Computed values

crystal, space group, system, theory, remark, result
AlSc, "Pm3̄m, no. 221", "vacancy-mediated Ga diffusion, from substitutional Ga on the Sc sublattice plus an Sc vacancy, the most stable pair having Ga on an Al site", optB86b-vdW on r²SCAN geometries, not checked against measurements; the host rearranges differently round the pair and the lone vacancy, solute–vacancy binding energy (positive = attractive) 0.37 eV
the gas-phase ligand exchange Ta((CH3)3CN)(N(CH3)2)3 + Al(CH3)3 → Ta((CH3)3CN)(N(CH3)2)2(CH3) + Al(N(CH3)2)(CH3)2, -, -, ωB97X-D3(BJ), -, activation entropy ΔS‡ at 298 K and 1 bar for the singlet pathway from isolated reactants -244.7 J/(mol K); ΔZPVE from the separated reactants to the singlet TS 16.0 kJ/mol